Within r2SCAN, an In atom (bonded to 5 O; 3.94 Å from the defect) at interstitial H (charge +1; as a hydroxyl; nearest metals Zn at 2.4 Å, Zn at 2.4 Å, In at 2.5 Å, Ga at 2.6 Å and Ga at 2.9 Å) in amorphous InGaZnO4 (cooled at 3 K/ps) (remark: not checked against measurements; a learned potential made the glass; includes a lasting rearrangement of the glass; without the cell's charged background, about 0.2 eV higher per unit of positive charge; with the core hole its sign may differ) is found to have an initial-state In 1s binding-energy shift (relative to its element's mean in the defect-free film) of -0.28 eV and an initial-state In 1s binding-energy shift (relative to the same atom without the defect) of 0.00 eV.